Task: estimate the r²SCAN+rVV10 result for a ThGe₂(21-31) slab (P6/mmm) (remark: perhaps lowered by a distortion).
Answer: surface energy 0.9 J m⁻²

Q: What does r²SCAN+rVV10 give for an AgPdBa₂(111) slab (Fm-3m)?
A: The surface energy is 0.7 J m⁻².

Q: What does r²SCAN+rVV10 give for the (0001) surface of NaC6 (R-3m)?
A: The surface energy is 0.3 J m⁻².

Task: estimate the DFT-PBE result for the (110) surface of Ca3SbO (Pm-3m).
Answer: surface energy 0.3 J m⁻²

Q: What does DFT-r2SCAN give for a Ga₄Mn(110) slab (Im-3m) (alternative slab cut, spin polarization off)?
A: The surface energy is 1.4 J m⁻².

Task: estimate the DFT-PBE result for an AgBaGe(10-13) slab (P6₃/mmc).
Answer: surface energy 0.6 J m⁻²

Task: estimate the DFT-r2SCAN result for an In₃RhBa(310) slab (Pm-3m).
Answer: surface energy 0.8 J m⁻²

Task: estimate the DFT-PBE result for a RuThB₂(111) slab (Pnma).
Answer: surface energy 1.9 J m⁻²

Q: What does DFT-PBE give for a cubic antiperovskite SnCa₃O(211) slab?
A: The surface energy is 0.9 J m⁻².

Task: estimate the DFT-r2SCAN result for an Ir₂CsB₂(001) slab (I4/mmm) (another termination).
Answer: surface energy 0.7 J m⁻²

Task: estimate the DFT-r2SCAN result for the (110) surface of Ca2PdTl (Fm-3m).
Answer: surface energy 0.7 J m⁻²

Q: What does r²SCAN+rVV10 give for a Zn₈Cs₂O₉(0001) slab (R-3m)?
A: The surface energy is 0.4 J m⁻².

Task: estimate the r²SCAN+rVV10 result for an Y₂O₂Te(001) slab (I4/mmm).
Answer: surface energy 0.9 J m⁻²

Task: estimate the DFT-r2SCAN result for a Ta₂Tl₂O₇(111) slab (Fd-3m).
Answer: surface energy 1.0 J m⁻²

Task: estimate the DFT-PBE result for a Ru₃ThB₂(10-11) slab (P6/mmm).
Answer: surface energy 2.0 J m⁻²

Q: What does r²SCAN+D4 give for the (001) surface of ThPBr (Pmmn)?
A: The surface energy is 0.1 J m⁻².

Q: What does DFT-r2SCAN give for a TiAlLiO₄(001) slab (Imma)?
A: The surface energy is 1.3 J m⁻².

Task: estimate the DFT-r2SCAN result for a Ga₇Pt₃(321) slab (Im-3m).
Answer: surface energy 1.1 J m⁻²

Q: What does DFT-PBE give for an Ir₂Sb(211) slab (Fd-3m) (another termination) (remark: perhaps lowered by a distortion)?
A: The surface energy is 0.2 J m⁻².

Q: What does r²SCAN+rVV10 give for a half-Heusler BiNiLu(100) slab (spin-restricted)?
A: The surface energy is 1.5 J m⁻².

Task: estimate the DFT-r2SCAN result for a HfOS(110) slab (P2₁3).
Answer: surface energy 1.0 J m⁻²

Task: estimate the DFT-PBE result for a L10 ZnNi(101) slab (spin-restricted).
Answer: surface energy 1.4 J m⁻²

Q: What does r²SCAN+rVV10 give for a BeCsBN₂(001) slab (Fmmm)?
A: The surface energy is 0.5 J m⁻².

Q: What does DFT-PBE give for an IrRe(001) slab (Pmma)?
A: The surface energy is 2.9 J m⁻².